1. SrLaAgSe3 in P21/m, (100) surface, 7.6 Å film: HISS+SOC E_vac − E_VBM 5.58 eV
2. SrSnO3 in Cmcm, Sn-site Pb, 1/6 substitution: r²SCAN substitutional energy 2.60 eV
3. BaPbF6 in R-3m, neutral F vacancy, supercell of 24 atoms: r2SCAN+rVV10 total magnetic moment per cell 1 Bohr magnetons, largest single-site spin moment (m_max) 0.169 Bohr magnetons
4. Mg2Zn5O7 in C2/m, Zn-site Ga (site 1 of 3), 1/15 substitution: HSE06 (remark: doubtful: it includes the strain energy of another functional's geometry) substitutional energy 1.03 eV
5. Mn5Si in P4/mmm: r²SCAN (remark: doubtful: it relaxed to a cell whose proportions differ from the given one's by over 8%) lowest q = 0 optical phonon frequency ν_opt (minus sign if imaginary) 125.8 cm^-1
6. SrSiAs2(110) in I-42d, film thickness 7.5 Å: HSE06 E_vac − E_VBM 4.46 eV
7. Hf4FeZn3 in P4/mmm, neutral Hf vacancy (14-fold site), supercell of 32 atoms: r²SCAN DOS within ~0.4 eV of EF 0.595 states/eV per atom, spin polarization ratio near the Fermi energy -2.20 %, largest single-site spin moment (m_max) 1.330 Bohr magnetons
8. Sc2TiNbGe2 in P-4m2, Sc-site Y, 1/8 substitution: PBEsol DOS within ~0.4 eV of EF 0.786 states/eV per atom
9. V7Ru in Im-3m, neutral Ru vacancy, 32-atom cell, Ru-rich: AM05 formation energy E_f 4.52 eV
10. CrTi2NbN4 in R3m, neutral native N interstitial, relative to the pure elements, supercell of 32 atoms: r2SCAN+rVV10 (remark: doubtful: it includes the strain energy of another functional's geometry) formation energy E_f 4.94 eV
11. ordered In0.75Ga0.25As in R3m, neutral interstitial H atom, relative to the pure elements, supercell of 48 atoms: PBEsol (remark: doubtful) formation energy E_f 1.00 eV
12. Ba2Sr2Zn(001) in I4/mmm, film thickness 13.4 Å: PBEsol calculated band-gap energy 0.00 eV
13. Cs2Sn2Cl5I in Amm2, O substituting for Cl (site 1 of 3), 1 in 20: HSE06 (remark: doubtful: the run may have ended in a false, metastable or unconverged electronic or spin state) calculated largest energy gap near the Fermi level 2.011 eV, calculated energy gap between occupied and unoccupied states 0.000 eV
14. Ti2Al in I4/mmm, Al-site Cd, 1/9 substitution: r2SCAN+SOC substitutional energy 0.91 eV
15. SnGe4Si in Cm: MACE-MPA-0 (machine-learned potential) Voigt–Reuss–Hill shear modulus 32.63 GPa, Hill-averaged Young's modulus 84.18 GPa, Poisson's ratio νH in the Hill approximation 0.290, hardness (Vickers, empirical estimate) 4.927 GPa, aggregate compressional wave velocity VP 4.725 km/s, isotropic aggregate VS 2.570 km/s
16. B2 IrAl in Pm-3m, Ge substituting for Ir, 1 in 16: AM05 DOS within ~0.4 eV of EF 0.270 states/eV per atom